DFT results

| Formula | Theory | Shortest C–Ru bond length between adsorbate and surface [Å] | Shortest H–Ru bond length between adsorbate and surface [Å] | Longest intra-adsorbate C-C bond length [Å] |
|---|---|---|---|---|
| c-C(CH₂CH₃)CH₂CH₂CH₂CHCH/Ru(0001) | rev-vdW-DF2 | 2.16 | 2.00 | 1.53 |